* Zr$_{10}$Ga$_6$N (P$\bar{3}$1m, no. 162), neutral nitrogen on the gallium site, 34-site supercell: DFT (PBEsol) density of states within about 0.4 eV of the Fermi energy 0.787 states/eV per atom
* Ti$_5$MoSe$_8$ (P1, no. 1), far configuration: r2SCAN meta-GGA density of states within about 0.4 eV of the Fermi energy 0.564 states/eV per atom, E$_{int}$ of the pair (< 0 for attraction) -0.076 eV
* Ti$_5$InGa$_2$ (I4/mcm, no. 140), neutral indium vacancy, 32-site supercell: r2SCAN meta-GGA density of states within about 0.4 eV of the Fermi energy 1.039 states/eV per atom
* VPt6Pd (P4/mmm): HSE06 hybrid DFT density of states within about 0.4 eV of the Fermi energy 0.722 states/eV per atom
* MnNi$_6$Sb (P$\bar{6}$m2, no. 187), platinum-for-nickel substitution (site 2 of 2), 1 out of 18: DFT (PBEsol) (remark: not the ground state) density of states within about 0.4 eV of the Fermi energy 1.098 states/eV per atom, near-E$_F$ spin polarization 5.97 %, net μ$_{spin}$ per cell 13.86 μB, largest on-site spin moment 3.404 μB
* TiVFeCo (F$\bar{4}$3m, no. 216): DFT (PBEsol) density of states within about 0.4 eV of the Fermi energy 1.087 states/eV per atom, near-E$_F$ spin polarization 37.89 %, largest on-site spin moment 1.040 μB
* YAu2Si2 (I4/mmm), Ge substituting for Si, 1 in 10: TM density of states within about 0.4 eV of the Fermi energy 0.250 states/eV per atom
* Hf$_6$CoSe$_2$ (P31m, no. 157), bromine-for-selenium substitution, 1 out of 6: HSE06 hybrid DFT density of states within about 0.4 eV of the Fermi energy 0.477 states/eV per atom
* CrWN2 (Cm), H substituting for N (site 2 of 2), 1 in 16: DFT (PBEsol) density of states within about 0.4 eV of the Fermi energy 0.466 states/eV per atom, near-E$_F$ spin polarization 0.37 %, net μ$_{spin}$ per cell 1.191 μB, largest on-site spin moment 2.060 μB
* TlAuSe (C2/m, no. 12): HSE06 hybrid DFT (remark: doubtful: the average over energy may be far from the value at the Fermi level itself, and can even change the other way) density of states within about 0.4 eV of the Fermi energy 0.056 states/eV per atom
* Sc$_3$InO (Pm$\bar{3}$m, no. 221): HSE12s density of states within about 0.4 eV of the Fermi energy 0.632 states/eV per atom
* Ca$_3$AlO (Pm$\bar{3}$m, no. 221): DFT-LDA density of states within about 0.4 eV of the Fermi energy 0.565 states/eV per atom